compound & symmetry & theory & ΔE$_{f}$ [eV atom⁻¹] \\
\hline
TlAgCdTe$_{3}$ & Cm & r²SCAN+rVV10 & -0.24 \\